Crystal	System	Method	Remark	Result
Ge(100)-2×1 with the dangling bond of every dimer atom saturated by one H	etch step (*Ge)2(*GeH)GeH + N2O(g) → (*Ge)2GeH-O-*GeH + N2(g) (N2O inserting O into the Ge-Ge dimer bond), 1.28 nm² cell	transition-state theory on rev-vdW-DF2//r2SCAN+rVV10	r2SCAN+rVV10 missed its lab check on barriers; a lower path may exist	common logarithm of the rate in s⁻¹ per empty site for crossing the barrier from the gas at 1 Torr and 25 °C -18.7; common logarithm of the rate in s⁻¹ per empty site for crossing the barrier from the gas at 1 Torr and 250 °C -9.5; common logarithm of the rate in s⁻¹ per empty site for crossing the barrier from the gas at 1 Torr and 600 °C -4.4; common logarithm of the rate coefficient in s⁻¹ for crossing the barrier from the adsorbed state at 25 °C -11.4
LaAlO3 (amorphous)	reaction Al-O + H2O → Al-OH + H-O of one molecule with one Al-O bond, at one 1.71 Å bond picked for a low transition state, with the attacked Al bonded to 4 O, and the leaving O to 1 Al and 2 La at angles of 128° and 130° to the bond	r2SCAN+rVV10	a learned potential made the glass; other bonds change too; includes a lasting rearrangement of the glass	change in zero-point energy on forming the prereaction complex from the gas-phase molecule and the empty glass 0.13 eV